First-principles data

Q: What does PET-OMat-S (machine-learned potential) give for HfVGa [P4/nmm]?
A: The C44 is 80.97 GPa and the Poisson's ratio from the Hill-averaged bulk and shear moduli is 0.350.

Q: What does MACE-MPA-0 (machine-learned potential) give for AgYZn4 [P6/mmm]?
A: The C44 is 22.36 GPa, the Poisson's ratio from the Hill-averaged bulk and shear moduli is 0.298, the polycrystalline longitudinal elastic wave velocity vl is 3.901 km/s, the transverse sound velocity vt of the polycrystalline aggregate is 2.091 km/s and the ΘD (elastic) is 265.1 K.

Task: estimate the PBEsol result for GePdRhZn [P4mm].
Answer: C44 41.15 GPa, isotropically averaged Drude plasma energy 4.520 eV, intraband plasma frequency ωp (E ∥ ab) 4.939 eV, ωp ∥ c 3.537 eV, ⟨ρλ⟩ (orientational average) 12.36 10⁻¹⁶ Ω m² and resistivity–mean free path product in the basal plane 10.49 10⁻¹⁶ Ω m²

Task: estimate the BEEF-vdW result for Li2RuIn [F-43m].
Answer: C44 47.65 GPa and Poisson's ratio from the Hill-averaged bulk and shear moduli 0.345

Q: What does PET-OMat-S (machine-learned potential) give for Al3CuMg3Si2 [P-62m]?
A: The C44 is 39.43 GPa, the Poisson's ratio from the Hill-averaged bulk and shear moduli is 0.268, the polycrystalline longitudinal elastic wave velocity vl is 6.595 km/s, the transverse sound velocity vt of the polycrystalline aggregate is 3.715 km/s and the ΘD (elastic) is 477.9 K.

Task: estimate the SevenNet-0 (machine-learned potential) result for Bi3O4I [P4/mmm].
Answer: C44 11.44 GPa, Poisson's ratio from the Hill-averaged bulk and shear moduli 0.306, polycrystalline longitudinal elastic wave velocity vl 3.029 km/s, transverse sound velocity vt of the polycrystalline aggregate 1.602 km/s and ΘD (elastic) 196.9 K

Q: What does GFN1-xTB (tight binding) give for Ga5P2As2Sb [R3m]?
A: The C44 is 24.61 GPa, the Poisson's ratio from the Hill-averaged bulk and shear moduli is 0.308, the empirical-model Hv is 4.054 GPa, the polycrystalline longitudinal elastic wave velocity vl is 4.555 km/s, the transverse sound velocity vt of the polycrystalline aggregate is 2.400 km/s and the ΘD (elastic) is 275.8 K.

Task: estimate the PET-OMat-S (machine-learned potential) result for Pt3Ti5 [P4/mmm].
Answer: C44 68.20 GPa and Poisson's ratio from the Hill-averaged bulk and shear moduli 0.370

Task: estimate the SevenNet-0 (machine-learned potential) result for Hf2Ta2C3 [I4/mmm].
Answer: C44 68.66 GPa, Poisson's ratio from the Hill-averaged bulk and shear moduli 0.332, polycrystalline longitudinal elastic wave velocity vl 5.263 km/s, transverse sound velocity vt of the polycrystalline aggregate 2.638 km/s and ΘD (elastic) 371.8 K

Q: What does PET-MAD-S 1.6 (machine-learned potential) give for CaGa3Pd2 [P6/mmm]?
A: The C44 is 46.33 GPa, the Poisson's ratio from the Hill-averaged bulk and shear moduli is 0.286, the polycrystalline longitudinal elastic wave velocity vl is 4.546 km/s, the transverse sound velocity vt of the polycrystalline aggregate is 2.489 km/s and the ΘD (elastic) is 316.4 K.

Q: What does PET-OMat-S (machine-learned potential) give for CsCaSbCl6 [P312]?
A: The C44 is 4.74 GPa, the Poisson's ratio from the Hill-averaged bulk and shear moduli is 0.340, the polycrystalline longitudinal elastic wave velocity vl is 2.647 km/s, the transverse sound velocity vt of the polycrystalline aggregate is 1.304 km/s and the ΘD (elastic) is 129.8 K.

Q: What does MACE-MPA-0 (machine-learned potential) give for Mg3CdGe8 [R-3m]?
A: The C44 is 13.40 GPa, the largest normal-mode wavenumber at the simulation cell's Brillouin-zone center is 213.8 1/cm, the ΔE_mix vs. R-3m MgGe2 and R-3m CdGe2 is 5.443 meV/atom, the Poisson's ratio from the Hill-averaged bulk and shear moduli is 0.353, the polycrystalline longitudinal elastic wave velocity vl is 3.831 km/s and the transverse sound velocity vt of the polycrystalline aggregate is 1.827 km/s.

Q: What does Stillinger-Weber (force field) give for Cd2STe4Zn3 [R3m]?
A: The C44 is 21.13 GPa and the Poisson's ratio from the Hill-averaged bulk and shear moduli is 0.321.

Q: What does MACE-MPA-0 (machine-learned potential) give for C2CsKPd [P3m1]?
A: The C44 is 3.68 GPa and the Poisson's ratio from the Hill-averaged bulk and shear moduli is 0.327.

Task: estimate the SevenNet-l3i5 (machine-learned potential) result for YScCu [I4mm].
Answer: C44 20.62 GPa, Poisson's ratio from the Hill-averaged bulk and shear moduli 0.340, polycrystalline longitudinal elastic wave velocity vl 4.032 km/s, transverse sound velocity vt of the polycrystalline aggregate 1.984 km/s and ΘD (elastic) 234.4 K

Q: What does PET-OMat-S (machine-learned potential) give for Cs2ZnO2 [I4/mmm]?
A: The C44 is 7.29 GPa, the Poisson's ratio from the Hill-averaged bulk and shear moduli is 0.316, the polycrystalline longitudinal elastic wave velocity vl is 2.712 km/s, the transverse sound velocity vt of the polycrystalline aggregate is 1.407 km/s and the ΘD (elastic) is 153.6 K.

Task: estimate the PET-MAD-S 1.6 (machine-learned potential) result for RaSeSrTe [R3m].
Answer: C44 25.09 GPa, Poisson's ratio from the Hill-averaged bulk and shear moduli 0.275, polycrystalline longitudinal elastic wave velocity vl 3.204 km/s, transverse sound velocity vt of the polycrystalline aggregate 1.785 km/s and ΘD (elastic) 175.0 K

Task: estimate the PET-OMat-S (machine-learned potential) result for C2N2TaZr3 [R-3m].
Answer: C44 175.0 GPa, Poisson's ratio from the Hill-averaged bulk and shear moduli 0.241, polycrystalline longitudinal elastic wave velocity vl 7.229 km/s, transverse sound velocity vt of the polycrystalline aggregate 4.220 km/s and ΘD (elastic) 606.9 K

Q: What does PET-OMAD-S (machine-learned potential) give for Hg5Se2Te3 [I-4m2]?
A: The C44 is 18.42 GPa, the Poisson's ratio from the Hill-averaged bulk and shear moduli is 0.372, the polycrystalline longitudinal elastic wave velocity vl is 2.759 km/s, the transverse sound velocity vt of the polycrystalline aggregate is 1.246 km/s and the ΘD (elastic) is 131.4 K.

Q: What does PET-MAD-S 1.6+D3(BJ) (machine-learned potential) give for AgS2Y [P3m1]?
A: The C44 is 6.54 GPa, the Poisson's ratio from the Hill-averaged bulk and shear moduli is 0.381, the polycrystalline longitudinal elastic wave velocity vl is 4.336 km/s, the transverse sound velocity vt of the polycrystalline aggregate is 1.901 km/s and the ΘD (elastic) is 224.8 K.

Q: What does GFN1-xTB (tight binding) give for N4NbTi3 [I4/mmm]?
A: The C44 is 105.5 GPa, the Poisson's ratio from the Hill-averaged bulk and shear moduli is 0.295, the polycrystalline longitudinal elastic wave velocity vl is 7.523 km/s, the transverse sound velocity vt of the polycrystalline aggregate is 4.053 km/s and the ΘD (elastic) is 659.2 K.

Task: estimate the rVV10 result for HfMoSe2Te2 [P-3m1].
Answer: C44 15.54 GPa and Poisson's ratio from the Hill-averaged bulk and shear moduli 0.224

Q: What does MACE-MPA-0+D3(BJ) (machine-learned potential) give for LiYTe2 [I41/amd]?
A: The C44 is 19.83 GPa, the Poisson's ratio from the Hill-averaged bulk and shear moduli is 0.220, the polycrystalline longitudinal elastic wave velocity vl is 3.734 km/s, the transverse sound velocity vt of the polycrystalline aggregate is 2.238 km/s and the ΘD (elastic) is 244.3 K.

Task: estimate the MACE-MPA-0 (machine-learned potential) result for Ba4BiBrSTe [I-4m2].
Answer: C44 12.35 GPa, Poisson's ratio from the Hill-averaged bulk and shear moduli 0.248, polycrystalline longitudinal elastic wave velocity vl 3.146 km/s, transverse sound velocity vt of the polycrystalline aggregate 1.820 km/s and ΘD (elastic) 174.2 K

Task: estimate the PET-OMat-S (machine-learned potential) result for BaSrCa2Cu [P4/mmm].
Answer: C44 7.38 GPa, Poisson's ratio from the Hill-averaged bulk and shear moduli 0.274, polycrystalline longitudinal elastic wave velocity vl 3.002 km/s, transverse sound velocity vt of the polycrystalline aggregate 1.675 km/s and ΘD (elastic) 159.6 K

Task: estimate the PBEsol result for MoSi2-type FeAl2 [I4/mmm].
Answer: C44 172.9 GPa, Poisson's ratio from the Hill-averaged bulk and shear moduli 0.203, polycrystalline longitudinal elastic wave velocity vl 7.996 km/s, transverse sound velocity vt of the polycrystalline aggregate 4.883 km/s and ΘD (elastic) 692.2 K

Task: estimate the PET-OMAD-S (machine-learned potential) result for AlCaPt [P-62m].
Answer: C44 43.44 GPa, Poisson's ratio from the Hill-averaged bulk and shear moduli 0.328, polycrystalline longitudinal elastic wave velocity vl 4.273 km/s, transverse sound velocity vt of the polycrystalline aggregate 2.162 km/s and ΘD (elastic) 269.3 K

Task: estimate the PET-OMAD-S+D3(BJ) (machine-learned potential) result for Cd2MgSTe2 [I-4m2].
Answer: C44 14.71 GPa, Poisson's ratio from the Hill-averaged bulk and shear moduli 0.388, polycrystalline longitudinal elastic wave velocity vl 3.529 km/s, transverse sound velocity vt of the polycrystalline aggregate 1.510 km/s and ΘD (elastic) 164.6 K

Q: What does SevenNet-l3i5 (machine-learned potential) give for Ag3AuPd4 [R-3m]?
A: The C44 is 36.30 GPa, the largest normal-mode wavenumber at the simulation cell's Brillouin-zone center is 176.8 1/cm, the ΔE_mix vs. R-3m PdAg and R-3m PdAu is -14.98 meV/atom, the Poisson's ratio from the Hill-averaged bulk and shear moduli is 0.362, the polycrystalline longitudinal elastic wave velocity vl is 4.053 km/s and the transverse sound velocity vt of the polycrystalline aggregate is 1.887 km/s.

Q: What does PET-MAD-S 1.6 (machine-learned potential) give for Cd2InNaSe4 [I-42m]?
A: The C44 is 15.27 GPa, the largest normal-mode wavenumber at the simulation cell's Brillouin-zone center is 205.8 1/cm, the Poisson's ratio from the Hill-averaged bulk and shear moduli is 0.375, the polycrystalline longitudinal elastic wave velocity vl is 3.349 km/s, the transverse sound velocity vt of the polycrystalline aggregate is 1.499 km/s and the ΘD (elastic) is 162.8 K.

Task: estimate the MACE-MPA-0 (machine-learned potential) result for CuIn2Nb [P4/mmm].
Answer: C44 83.80 GPa, Poisson's ratio from the Hill-averaged bulk and shear moduli 0.285, polycrystalline longitudinal elastic wave velocity vl 4.793 km/s, transverse sound velocity vt of the polycrystalline aggregate 2.630 km/s and ΘD (elastic) 332.7 K

Q: What does PET-MAD-S 1.6 (machine-learned potential) give for LaPt4Zn [P-6m2]?
A: The C44 is 36.45 GPa, the Poisson's ratio from the Hill-averaged bulk and shear moduli is 0.354, the polycrystalline longitudinal elastic wave velocity vl is 4.011 km/s, the transverse sound velocity vt of the polycrystalline aggregate is 1.907 km/s and the ΘD (elastic) is 241.6 K.